According to PBE+U, monoclinic CoSb2MnO6 (C2/c, No. 15) has a maximum site-projected spin moment of 3.260 μB.
According to MACE-MPA-0 (machine-learned potential), hexagonal Laves phase TaCr2 has a formation energy per atom of -0.12 eV per atom. Experiment gives TaCr2 (phase not stated) a formation enthalpy of -27 kJ/mol.
At the TASK level, orthorhombic Mg8SeTe7 (Fmm2, No. 42) ((100) biaxial strain, ε∥ = +1.5%, ε⊥ = 0) shows a calculated band-gap energy of 4.22 eV.
According to r2SCAN+D3(BJ), C2H7N3S2 (P-1) (at 3 GPa) has a mass density of 1.882 g/cm³, a mean NN distance of 1.189 Å, a minimum distance from N to its nearest neighbors of 1.027 Å, a longest center-to-vertex distance in the N coordination polyhedron of 1.442 Å and a ΔV/V0 of -9.979 %.
At the DFT (PBEsol) level, Ca3ScNSb2 (Immm) (+1% uniaxial strain along [010]) shows a DOS near EF (about ±0.2 eV) of 0.040 states/eV per atom, a strain energy per atom of 0.862 meV per atom and a uniaxial stress σ (positive in tension) of 1.220 GPa.
According to r2SCAN meta-GGA, cubic Ir3Sn7 (Im-3m, No. 229) has a reflectance (589 nm) of 51.23 %, an index of refraction at 589 nm of 5.027, an Im(ñ) at 589 nm of 2.216, an index of refraction at 193 nm of 1.249 and an Im(ñ) at 193 nm of 2.795.
According to DFT (PBEsol), cubic Mn7Fe (Fm-3m, No. 225) has a bulk modulus B0 of 313 GPa.
At the HSE06 hybrid DFT level, tetragonal Cu2SrSnSe4 (I-42m, No. 121) shows a calculated minimum direct band gap of 1.462 eV.
At the SevenNet-l3i5 (machine-learned potential) level, orthorhombic NdNi4Cu (Cmmm, No. 65) shows a formation energy per atom of -0.29 eV per atom.
According to DFT (PBEsol), tetragonal URuSb2 (P4/nmm, No. 129) has a net spin moment of 0.30 μB/atom.
According to r2SCAN meta-GGA, Mg2PtPd3 (Cmmm) (+2.25% biaxial strain in the (001) plane) has a longest center-to-vertex distance in the Pd coordination polyhedron of 2.953 Å and a perpendicular strain ε⊥ along the (001) normal of -3.492 %.
At the DFT (PBEsol) level, monoclinic ZrTi2Nb6 (C2/m, No. 12) shows a volume per atom of 17.7 Å³ per atom.
At the r2SCAN meta-GGA level, tetragonal Cu9In2Ge (I4/mmm, No. 139) (ordered, space group I4/mmm, 56% unlike pairs) shows a volume per atom of 13.3 Å³ per atom.
At the PBEsol+DMFT level, trigonal Fe5Pd (P-3m1, No. 164) shows a largest lasting magnetic moment of any d shell in the paramagnetic regime of 2.114 μB and a highest instantaneous on-site magnetic moment of the d electrons of 2.555 μB.
At the DFT-LDA level, orthorhombic Rb2LiAgBr2Cl2 (Pmm2, No. 25) (remark: doubtful: it includes the strain energy of another functional's geometry) shows a formation energy per atom of -1.61 eV per atom.
According to HSE06 hybrid DFT, monoclinic C10H24N2NiO6 (C2, No. 5) (at p = 1 GPa) has a calculated band-gap energy of 5.56 eV.
According to r2SCAN meta-GGA, SrCoAl2 (P21/m) has a mean Co-site bond distance (CN = 6) of 2.464 Å.
At the EAM (force field) level, trigonal Ti5Cu7 (P-3m1, No. 164) (remark: without LO-TO splitting) shows an ω_max(Γ) of 374 cm-1.
At the r2SCAN meta-GGA level, monoclinic Ge6S2SeTe3 (C2/m, No. 12) (remark: doubtful: the gap is so narrow that the bands may be inverted) shows an electron effective mass m* of 0.04 m_0.
According to DFT (PBEsol), tetragonal Hg4SSe2Te (P-4m2, No. 115) has a volume per atom of 29.4 Å³ per atom.
At the rev-vdW-DF2 level, LiNiI4 (P2/m) shows a DOS near EF (about ±0.2 eV) of 0.620 states/eV per atom, a spin polarisation in the vicinity of the Fermi level of 24.97 % and a maximum site-projected spin moment of 0.595 μB.
According to GAM, hexagonal Nb4TiC3 (P63/mmc, No. 194) (at p = 4 GPa) has a DOS near EF (about ±0.4 eV) of 0.676 states/eV per atom.
According to r2SCAN meta-GGA, tetragonal Ti2RuNiBi2 (I-42d, No. 122) ((001) plane strained biaxially by +0.8%) has a volume per atom of 19.5 Å³ per atom.
According to DFT (PBEsol), monoclinic YLuCd2P2O2 (P2/m, No. 10) (keeping the YLuZn2P2O2 lattice) has a median photon energy hν for optical transitions of 4.615 eV.